DFT results

When nickel molybdenum oxide (Ni3Mo4O15) [P-1] is calculated with r2SCAN+U+rVV10, the calculated density is 5.44 g/cm^3 and the energy relative to competing phases is 39 meV atom⁻¹.
We ran DFT-r2SCAN on monoclinic wolframite scandium orthoniobate and found that its calculated density is 4.80 g/cm^3, its energy relative to competing phases is -54 meV atom⁻¹ and its cohesive energy per atom is 7.00 eV per atom.
We ran DFT-r2SCAN on La2BC [Cmcm] and found that its calculated density is 5.77 g/cm^3, its energy relative to competing phases is 145 meV atom⁻¹, its cohesive energy per atom is 5.68 eV per atom and its density of states at the Fermi level is 0.50 per eV per atom.
We ran DFT-PBEsol on MgIrGa intermetallic [Pnma] and found that its calculated density is 9.74 g/cm^3 and its density of states at the Fermi level is 0.39 per eV per atom.